Computed values

AlSbTeZn [Pmn21] was studied in MPB, on r²SCAN with the gap of HSE06, where its minimum center-to-center spacing of two waveguides at a wavelength of 633 nm equals 479 nm.

Co3GeSi5 [P3m1] (wavelength: 555, thickness: 10) was studied in DFT (PBEsol), where its color coordinate b* equals -13, its chroma equals 13, its solar absorptance of a flat surface equals 44 %, its visible light transmittance of a film 10 nm thick equals 43 %, its width of the energy window where the principal components of Re ε differ in sign equals 0.00 eV and its variation of reflectance R with polarisation at 555 nm equals 0 points.

CaO2Ti [P63/mmc] was studied in r²SCAN+U, where its calculated bandgap equals 0.81 eV.

Within r2SCAN meta-GGA, NbVTc2 [Fm-3m] is found to have a bulk elastic modulus of 258 GPa.

SrTe3Zr [Pnma] was studied in r²SCAN+rVV10, where its modulus of rigidity equals 21 GPa and its tensile modulus equals 53 GPa.

Within r²SCAN+rVV10, from the Fermi surface, Bi2As [Imma] is found to have a directionally averaged Drude plasma energy of 3.25 eV.

As4CaGa2Si2 [R-3m] was studied in r²SCAN+rVV10, where its magnetization M equals 0.00 μB/atom.

Within r²SCAN, harmonic, Au2InLi4Sn [P-4m2] is found to have a r2SCAN wavenumber of the lowest Γ-point optical phonon (negative when imaginary) of 33 cm⁻¹, a r2SCAN wavenumber of the highest optical mode at Γ excluding the non-analytical term of 362 cm⁻¹, a lowest cell-doubling phonon frequency (r2SCAN, negative if imaginary) of 30 cm⁻¹, a largest-magnitude imaginary frequency in the r2SCAN phonon spectrum (shown as negative, 0 if none) of 0 cm⁻¹, a maximum phonon frequency (r2SCAN) of 363 cm⁻¹ and an average phonon frequency (r2SCAN) of 190 cm⁻¹.

The (20-21) surface of TiNb2 [P-3m1] was studied in r²SCAN+rVV10, where its WF equals 3.62 eV.

Within r2SCAN meta-GGA, MgO5Si2 [P-1] is found to have a bulk elastic modulus of 55 GPa.

AlMg3Rh4 [Im-3m] was studied in r2SCAN meta-GGA, where its modulus of rigidity equals 83 GPa and its tensile modulus equals 210 GPa.

CuTiNbO5 [P21/c] (no spin) was studied in HSE06 hybrid DFT, where its calculated E_g^dir equals 2.46 eV and its theoretical density equals 4.78 g/cm^3.